We ran r2SCAN+rVV10//rev-vdW-DF2 on CH3C adsorbed on Si/Ti-terminated Ti5Si3(0001) (1.44 nm² cell) (remark: not checked against measurements; run without spin, with rev-vdW-DF2's change with spin added; the program warned about an electronic state) and found that its integral formation energy per adsorbate at 0.7 nm⁻², CH4(g)/H2(g) references is 0.83 eV, its integral formation energy per adsorbate at 2.8 nm⁻², CH4(g)/H2(g) references is 1.09 eV, its integral formation energy per adsorbate at 5.6 nm⁻², CH4(g)/H2(g) references is 1.52 eV, its integral formation energy per adsorbate at 6.9 nm⁻², CH4(g)/H2(g) references is 1.69 eV, its integral formation energy per adsorbate at 8.3 nm⁻², CH4(g)/H2(g) references is 1.84 eV and its integral formation energy per adsorbate at 9.0 nm⁻², CH4(g)/H2(g) references is 2.00 eV.

We ran RPBE//rev-vdW-DF2 on an adlayer of CH3O on Ru(10-11) (0.93 nm² cell) (remark: lies above a mixture of thinner and denser layers in rev-vdW-DF2) and found that its adsorbate formation energy, averaged over all adsorbates at 11.9/nm², with respect to CH4(g), H2O(g) and H2(g) is 2.31 eV.

We ran RPBE//rev-vdW-DF2 on an adlayer of MoCp on Si-terminated Mo3Si(110) (1.35 nm² cell) (remark: not checked against measurements; at best metastable in rev-vdW-DF2; a forced packing, past saturation) and found that its mean formation energy per adsorbate at 5.9 per nm², against Mo(s), CH4(g) and H2(g) is 8.87 eV.

When an adlayer of atomic W on Si-terminated tetragonal WSi2(112) (1.24 nm² cell) is calculated with rev-vdW-DF2 (remark: not checked against measurements; the surface itself rearranges; at best metastable in rev-vdW-DF2; lies above a mixture of thinner and denser layers in rev-vdW-DF2), the average formation energy per adsorbate at a coverage of 6.4 nm⁻², relative to bulk W is 1.10 eV.

When Cl adatom layer on the (111) face of molybdenum (1.2 nm² cell) is calculated with optB88-vdW//rev-vdW-DF2 (remark: the surface itself rearranges), the ΔEf per adsorbate at 11.6 nm^-2 vs. Cl2(g), mean is -2.36 eV, the ΔEf per adsorbate at 12.5 nm^-2 vs. Cl2(g), mean is -2.23 eV, the ΔEf per adsorbate at 13.3 nm^-2 vs. Cl2(g), mean is -2.07 eV and the ΔEf per adsorbate at 15.0 nm^-2 vs. Cl2(g), mean is -1.81 eV.

We ran rev-vdW-DF2 on N adlayer on the mixed Co/Si-terminated CoSi2(110) surface (1.21 nm² cell) (remark: not checked against measurements; the surface itself rearranges; lies above a mixture of thinner and denser layers in rev-vdW-DF2; may be far too high, as forms that rebuild the surface were set aside) and found that its ΔEf per adsorbate at 9.9 nm^-2 vs. N2(g), mean is -0.48 eV and its ΔEf per adsorbate at 13.2 nm^-2 vs. N2(g), mean is -0.47 eV.

When adsorbed I atoms on γ-TiAl(110) with Al termination (1.37 nm² cell) is calculated with rev-vdW-DF2 (remark: not checked against measurements), the ΔEf per adsorbate at 0.7 nm^-2 vs. I2(g), mean is -1.47 eV, the ΔEf per adsorbate at 2.2 nm^-2 vs. I2(g), mean is -1.48 eV and the ΔEf per adsorbate at 3.7 nm^-2 vs. I2(g), mean is -1.50 eV.

We ran RPBE//rev-vdW-DF2 on Cl adatom layer on the (111) face of iridium (1.03 nm² cell) and found that its ΔEf per adsorbate at 1.0 nm^-2 vs. Cl2(g), mean is -1.26 eV, its ΔEf per adsorbate at 1.9 nm^-2 vs. Cl2(g), mean is -1.25 eV, its ΔEf per adsorbate at 3.9 nm^-2 vs. Cl2(g), mean is -1.21 eV, its ΔEf per adsorbate at 4.8 nm^-2 vs. Cl2(g), mean is -1.18 eV, its ΔEf per adsorbate at 6.8 nm^-2 vs. Cl2(g), mean is -1.15 eV and its ΔEf per adsorbate at 7.8 nm^-2 vs. Cl2(g), mean is -1.13 eV.

When an overlayer of N atoms on the mixed Mo/Si termination of tetragonal MoSi2(110) (1.25 nm² cell) is calculated with rev-vdW-DF2 (remark: not checked against measurements), the ΔEf per adsorbate at 0.8 nm^-2 vs. N2(g), mean is -1.36 eV and the ΔEf per adsorbate at 2.4 nm^-2 vs. N2(g), mean is -1.26 eV.

We ran RPBE//rev-vdW-DF2 on an adlayer of OH on Si-terminated IrSi(011) (axes b < a < c) (1.57 nm² cell) (remark: not checked against measurements; the surface itself rearranges; lies above a mixture of thinner and denser layers in rev-vdW-DF2; the thin slab's top layer has slid) and found that its integral formation energy per adsorbate at 15.3 nm⁻², H2O(g)/H2(g) references is 0.03 eV.

We ran rev-vdW-DF2 on an adlayer of CH2CHCH2 on Si-terminated PtSi(011) (axes b < a < c) (1.58 nm² cell) (remark: not checked against measurements) and found that its integral formation energy per adsorbate at 6.3 nm⁻², CH4(g)/H2(g) references is 2.54 eV.

When the CH3O* adlayer on C49-TiSi2(021) (Si termination, a < c < b) (1.36 nm² cell) is calculated with r2SCAN+rVV10//rev-vdW-DF2 (remark: not checked against measurements), the adsorbate formation energy, averaged over all adsorbates at 0.7/nm², with respect to CH4(g), H2O(g) and H2(g) is -0.39 eV, the adsorbate formation energy, averaged over all adsorbates at 3.7/nm², with respect to CH4(g), H2O(g) and H2(g) is -0.20 eV, the adsorbate formation energy, averaged over all adsorbates at 5.2/nm², with respect to CH4(g), H2O(g) and H2(g) is -0.09 eV and the adsorbate formation energy, averaged over all adsorbates at 7.4/nm², with respect to CH4(g), H2O(g) and H2(g) is 0.02 eV.